AlH2F adspecies on the Al termination of Ni2Al3(10-11) was studied in detailed balance with unit sticking on r2SCAN+rVV10//rev-vdW-DF2 (remark: the same calculation in rev-vdW-DF2 missed its lab check on binding energies), where its common logarithm of the desorption rate coefficient k_des in s⁻¹ at 200 °C equals -9.1, its common logarithm of the desorption rate coefficient k_des in s⁻¹ at 300 °C equals -4.6 and its common logarithm of the desorption rate coefficient k_des in s⁻¹ at 400 °C equals -1.4.
Within detailed balance with unit sticking on RPBE//rev-vdW-DF2, IrF6 on Ir(100) (remark: the same calculation in rev-vdW-DF2 missed its lab check on binding energies) is found to have a common logarithm of the desorption rate coefficient k_des in s⁻¹ at 200 °C of 5.7, a common logarithm of the desorption rate coefficient k_des in s⁻¹ at 300 °C of 7.5 and a common logarithm of the desorption rate coefficient k_des in s⁻¹ at 400 °C of 8.7.
CH2CHCCH adsorbed on Si/Ti-terminated Ti5Si3(0001) was studied in detailed balance with unit sticking on RPBE//rev-vdW-DF2 (remark: the same calculation in rev-vdW-DF2 missed its lab check on binding energies; the program warned about an electronic state), where its common logarithm of the desorption rate coefficient k_des in s⁻¹ at 200 °C equals -16.7, its common logarithm of the desorption rate coefficient k_des in s⁻¹ at 300 °C equals -10.5 and its common logarithm of the desorption rate coefficient k_des in s⁻¹ at 400 °C equals -6.1.
Within detailed balance with unit sticking on r2SCAN+rVV10//rev-vdW-DF2, the surface species SiI3N(C(CH3)(NCH3))(CH3) on mixed-terminated (Co/Si) CoSi2(110) (remark: the same calculation in rev-vdW-DF2 missed its lab check on binding energies; a lower, chelated state may have been missed; some starts fell apart, so it may be short-lived) is found to have a common logarithm of the desorption rate coefficient k_des in s⁻¹ at 200 °C of 8.3, a common logarithm of the desorption rate coefficient k_des in s⁻¹ at 300 °C of 10.5 and a common logarithm of the desorption rate coefficient k_des in s⁻¹ at 400 °C of 12.0.
AlH2(MeCp) adsorbed on Al-terminated D023-ZrAl3(110) was studied in detailed balance with unit sticking on rev-vdW-DF2 (remark: this method missed its lab check on binding energies), where its common logarithm of the desorption rate coefficient k_des in s⁻¹ at 200 °C equals -8.3, its common logarithm of the desorption rate coefficient k_des in s⁻¹ at 300 °C equals -3.6 and its common logarithm of the desorption rate coefficient k_des in s⁻¹ at 400 °C equals -0.3.
Hacac adsorbed on Al/Cu-terminated η2-CuAl(001) (axes b < c < a) (Hacac: acetylacetone (enol)) was studied in detailed balance with unit sticking on rev-vdW-DF2 (remark: this method missed its lab check on binding energies), where its common logarithm of the desorption rate coefficient k_des in s⁻¹ at 200 °C equals -5.5, its common logarithm of the desorption rate coefficient k_des in s⁻¹ at 300 °C equals -1.1 and its common logarithm of the desorption rate coefficient k_des in s⁻¹ at 400 °C equals 1.9.
Within detailed balance with unit sticking on RPBE//rev-vdW-DF2, Al/Ru-terminated RuAl(110) with adsorbed Al(CH3)2F (remark: the same calculation in rev-vdW-DF2 missed its lab check on binding energies; some starts fell apart, so it may be short-lived) is found to have a common logarithm of the desorption rate coefficient k_des in s⁻¹ at 200 °C of 10.1, a common logarithm of the desorption rate coefficient k_des in s⁻¹ at 300 °C of 11.4 and a common logarithm of the desorption rate coefficient k_des in s⁻¹ at 400 °C of 12.3.